v2-sregTM run on ScCu3O6 [Cmmm], -1% uniaxial strain parallel to [010] finished: mean density of states in a window of roughly ±0.2 eV centred on EF = 0.664 states/eV per atom
HSE06 run on TiCoCuZn [F-43m] finished: lowest optical phonon frequency at Γ (imaginary shown as negative) = 175.7 1/cm